{"compound": "alpha-Al2O3", "space_group": "R-3c", "system": "interstitial Na, charge +1", "method": "r2SCAN", "on-site force constant of Na (softest direction) [eV/Å²]": 16.6, "on-site force constant of Na (intermediate direction) [eV/Å²]": 16.6, "on-site force constant of Na (stiffest direction) [eV/Å²]": 29.5}
{"compound": "Al5W", "space_group": "P6322", "system": "jump of one host Al atom into a neighboring Al vacancy, 2.74 Å jump with fractional vector 0, -0.33, 0.25, from the 2d Al site to the 6g Al site", "method": "RPBE", "remark": "not checked against measurements", "energy barrier [eV]": 0.95, "energy barrier of the reverse jump [eV]": 0.57}